First-principles data

At the r2SCAN with the coupling to phonons level, Cu3Sn (space group P63/mmc) shows a Sommerfeld constant γ from r2SCAN of 3.08 mJ/(mol K²).